Simulation summary

HSE06 ΔSCF on r2SCAN+rVV10 geometries run on fluorinated anatase TiO2(101), with 5.2 terminal F and 5.2 bridging F per nm², surface Ti atom (bonded to 2 F and 4 O, and to O of the adsorbate; 1.5 Å below the adsorbate-free surface's top heavy atom) beside intact adsorbed MeOH, adsorption density 0.86 nm⁻² (remark: its lab check passed, but had no case like this; its calibration, in a metal, may not carry over; functionals disagree widely; less sure for a transition metal in a compound) finished: core-level Ti 2p3/2 binding energy (from the vacuum level of the adsorbate-free surface, calibrated to one measured line) = 466.31 eV
PBEsol ΔSCF on r2SCAN+rVV10 geometries run on pristine C54 TiSi2(001), Ti atom (in C6H18N3Ti; bonded to 3 N and H, and to 2 Si of the surface) of reacted TiCp(NMe2)3 (split into C6H18N3Ti (on Si and Ti) and C5H5 (on Ti)), adsorption density 0.64 nm⁻² (remark: its lab check passed, but had no case like this; the thin slab distorts; the surface is metastable, as it has a lower form; its calibration, in a metal, may not carry over; other products may be lower; less sure for a transition metal in a compound) finished: core-level Ti 2p3/2 binding energy (from the Fermi level, calibrated to one measured line) = 454.42 eV
r2SCAN ΔSCF on r2SCAN+rVV10 geometries run on bare TiN(100), surface Ti atom (bonded to 5 N, and to Cl of the adsorbate; 0.1 Å below the adsorbate-free surface's top heavy atom; one of 2 alike) beside intact adsorbed SiMe2Cl2, coverage 0.86 per nm² (remark: its lab check passed, but had no case like this; partly dissociated, with a bond stretched by over 18%; its calibration, in a metal, may not carry over; at best metastable, as a reacted form is lower) finished: core-level Ti 2p3/2 binding energy (from the Fermi level, calibrated to one measured line) = 454.81 eV